Simulation summary

According to r2SCAN, an N vacancy near the interface of Si3N4 on the polar faces of GaN (1.4 Å into the amorphous Si3N4 from interface 2, the N face, (000-1), of GaN against Si3N4, at a site bonded to 3 Si) (remark: one site in one model; not converged with the cell's size; the same calculation in HSE06 missed its lab check) has an ε(+1/-1) − E_VBM, GaN of 2.13 eV.
At the DD-RSH-CAM level, a magnesium-on-gallium substitution (Mg_Ga) in β-Ga2O3 (space group C2/m) (on the 4i site with 6 O neighbours at a mean 2.00 Å) (remark: a lower state may be missing; the host's gap may be too wide; this method missed its lab check) shows a (0/-) level relative to the valence band maximum of 2.15 eV and a (0/-) level's depth below the conduction band minimum of 3.60 eV. In the lab, Ga2O3 (β, C2/m) shows a defect level above the valence band of 1.05 eV (for Mg, acceptor, peak specific to Mg doping, approximate, PICTS).
At the RPBE//rev-vdW-DF2 level, CH2* → CH* + H* on Co/Si-terminated CoSi(100) shows a reaction barrier measured from the adsorbed reactant of 0.79 eV.
According to ωB97M-V/C-PCM//B3LYP-D4, the cleavage of the Ga–P bond by HF in water for the Ga(OH)2(H2O)-PH2 cluster model of GaP (no further explicit waters, etchant at 1 mol/L, a path on which the metal first binds the new group) (remark: this method missed its lab check; includes the metal's uptake of water; the metal may hold too few waters) has a ΔGPC relative to isolated reactants (T = 25 °C) of -38.2 kJ mol⁻¹.
According to transition-state theory on HSE06-D3(BJ)//r2SCAN+rVV10, the reaction Ru(tmm)(CO)3 → Ru(tmm)(CO)2* + CO (Ru(tmm)(CO)3 = tricarbonyl(trimethylenemethane)ruthenium) at a full inhibitor layer of octylphosphonic acid (bound by OctPO3H2 + OH* → PC8H18O3* + H2O; 0.7 per nm²) on methylated amorphous SiO2 as a model for SiOCH, with 2.8 Si–CH3 nm⁻² and 1.4 OH nm⁻² (1.45 nm² cell, gas at 10 Pa) (remark: not checked against measurements; a spectator ligand has slipped on or left its metal; from a constrained structure, not a true saddle; one patch of a glass that a learned potential made; the constraint may raise the top; the slab may have a lower form; the true top may be higher; with estimated vibrations) has a log10 of the site-normalised net rate (s⁻¹) at 150 °C, parallel reactions not considered of -22.3, a log10 of the site-normalised net rate (s⁻¹) at 250 °C, parallel reactions not considered of -18.2 and a log10 of the site-normalised net rate (s⁻¹) at 350 °C, parallel reactions not considered of -15.3.
According to CCSD(T)//ωB97X-D3(BJ), the (CH3)2CN⁺ (rearranged) + H + 2e⁻ channel in the electron ionization of gas-phase NiPr (parent molecule: isopropylnitrene) (remark: not checked against measurements) has a thermochemical threshold at 0 K of 7.39 eV.
At the ωB97X-D3(BJ) level, gaseous SiFClBr2⁻ (doublet, anion of: dibromochlorofluorosilane) shows a net Hirshfeld spin population at the Cl site of 0.06 and a Hirshfeld atomic spin population of each Br of 0.22.
According to r2SCAN-D4//PBE0-D3(BJ), the gas-phase reaction SiMe2(OH)2 → SiMe2(OH) + OH (remark: not checked against measurements) has a DH_298 (bond dissociation enthalpy) of 537.0 kJ mol⁻¹.
According to harmonic transition-state theory on r2SCAN+rVV10//rev-vdW-DF2, the reaction cyclo[CH2CH2CH2CHCHCH]* → chd* + H* on Mo(110) (chd: 1,3-cyclohexadiene) (remark: the same calculation in rev-vdW-DF2 missed its lab check on barriers) has a log10 k_fwd (s⁻¹) at 200 °C of 10.6, a log10 k_fwd (s⁻¹) at 300 °C of 11.0, a log10 k_fwd (s⁻¹) at 400 °C of 11.4 and a base-10 logarithm of the per-site reverse rate constant in s⁻¹ at 300 °C and unit coverages of 4.9.
According to r2SCAN, an O atom (bonded to 3 In; to 3 In and 1 Ga without the defect; 2.08 Å from the defect) at an O vacancy (charge +2; the missing O was bonded to 3 In and 1 Ga; nearest metals In at 2.2 Å, In at 2.3 Å, Ga at 2.3 Å, In at 2.7 Å and In at 3.4 Å) in non-crystalline InGaZnO4 formed by cooling at 270 kelvin per picosecond (remark: not checked against measurements; a learned potential made the glass; the structure isn't a minimum in HSE06; without the cell's charged background, about 0.2 eV higher per unit of positive charge; with the core hole its sign may differ) has a ΔEB(O 1s, initial state) with respect to the pristine-film O average of 0.29 eV and a ΔEB(O 1s, initial state) with respect to the same site in the defect-free cell of 0.36 eV.
At the r2SCAN level, a Zn atom (bonded to 4 O and 1 H; to 5 O without the defect; 1.87 Å from the defect) at an O vacancy holding one H (charge -1; as H on metal; the missing O was bonded to 1 In, 1 Ga and 2 Zn; nearest metals Zn at 2.0 Å, In at 2.1 Å, Zn at 2.3 Å, Ga at 2.4 Å and Zn at 2.9 Å) in amorphous phase of In-Ga-Zn-O with 5:1:6 cation stoichiometry (remark: not checked against measurements; a learned potential made the glass; it may ionize in a larger cell; metals trap two of the electrons, and in HSE06 such forms are almost never as stable as charge +1; without the cell's charged background, about 0.2 eV higher per unit of positive charge; with the core hole its sign may differ) shows a ΔEB(Zn 1s, initial state) with respect to the pristine-film Zn average of 0.50 eV and a ΔEB(Zn 1s, initial state) with respect to the same site in the defect-free cell of 0.49 eV.
At the ωB97M-V without VV10//ωB97X-D3(BJ) level, gaseous ZnCl2(PMe3) (name: dichloro(trimethylphosphine)zinc) (remark: not checked against measurements) shows an isotropic static electronic polarizability of 17.5 Å3.
At the transition-state theory on optB88-vdW//r2SCAN+rVV10 level, tetrakis(dimethylamido)hafnium adsorbed on a full inhibitor layer of ethanol (bound by EtOH → C2H5O* + ½ H2; 5.7 per nm²) on clean Ru(0001) surface (1.57 nm² cell) (remark: not checked against measurements; with estimated vibrations) shows a common logarithm of k_des in s⁻¹ for the molecularly adsorbed species leaving intact at 150 °C of 10.6 and a common logarithm of k_des in s⁻¹ for the molecularly adsorbed species leaving intact at 250 °C of 12.3.
According to rev-vdW-DF2 on r2SCAN+rVV10 geometries, the reaction Si-CH3 + HCl → Si-Cl + CH4 of one molecule with one Si-CH3 bond in hydrogenated amorphous silicon carbide (SiC:H) with 42% H (modelled as Si40C44H60) (at one 1.89 Å bond picked as typical, with the attacked Si bonded to 3 C and 1 Si, and the leaving C to 3 H and 1 Si at angles of 107°, 107° and 119° to the bond) (remark: not checked against measurements; the glass is a bond-switching model) has an energy of the pre-reaction complex relative to the gas-phase molecule and the bare glass of -0.53 eV.
According to B2GP-PLYP-D3(BJ)//ωB97X-D3(BJ), the gas-phase dissociative ionization e⁻ + C5F10O → CF3CFC(O)CF3⁺ (rearranged) + CF3 + 2 e⁻ (parent molecule: perfluoro(3-methyl-2-butanone)) (remark: this method's mean absolute error is over its lab check's limit) has a thermochemical threshold at 0 K of 13.42 eV.
According to DD-PBE0, the nitrogen-on-oxygen substitutional defect in amorphous indium-gallium-zinc oxide (In:Ga:Zn molar ratio of 1:1:2) (at an O site originally bonded to Zn at 1.98 Å, In at 2.11 Å, Zn at 2.13 Å, In at 2.21 Å, Fermi level at the conduction band minimum, against ½N2 and ½O2) (remark: a learned potential made the glass; not checked against measurements, and a related check on crystals missed; a single hole may be bound too weakly; one site in one model) has an E_f (q = 0) of 4.76 eV.